First-principles data

With BLYP, we obtain for Mg2SiGeSe6 in R3, no. 146 a formation energy per atom of -0.51 eV per atom.
Calculations on Zr3CN in R-3, no. 148 with SevenNet-l3i5 (machine-learned potential) yield a formation energy per atom of -1.07 eV per atom.
Calculations on the strontium palladium silicide SrPdSi3 in I4mm, no. 107 with PBEsol yield a formation energy per atom of -0.61 eV per atom.
With r²SCAN+rVV10, we obtain for Ti3S2O4 in C2/m (remark: doubtful: it includes the strain energy of another functional's geometry) a formation energy per atom of -2.68 eV per atom.
Calculations on Sr2H3Br in P-3m1 with HSE06 yield a formation energy per atom of -1.07 eV per atom.
With PBEsol+D3(BJ), we obtain for the cesium gold bromide Cs3Au2Br in P4/mmm, no. 123 (remark: doubtful: it includes the strain energy of another functional's geometry) a formation energy per atom of -0.76 eV per atom.
With MS-PBEl, we obtain for LaAuAl intermetallic in C2/m, no. 12 (remark: doubtful: it includes the strain energy of another functional's geometry) a formation energy per atom of -0.73 eV per atom.
With PET-MAD-S 1.6 (machine-learned potential), we obtain for Ta2HfAsP2 in Amm2, no. 38 a formation energy per atom of -1.01 eV per atom.
Calculations on the lanthanum carbide La4C3 in I-43d, no. 220 with r2SCAN yield a formation energy per atom of -0.15 eV per atom.
Calculations on Cs2K3NaH4Br2 in Amm2, no. 38 with PBEsol yield a formation energy per atom of -0.73 eV per atom.
Calculations on Sr2ZnAsSb in P21/m with rev-vdW-DF2 yield a formation energy per atom of -0.88 eV per atom.
With PBEsol, we obtain for HfMgAl2 in P4/mmm a formation energy per atom of -0.27 eV per atom.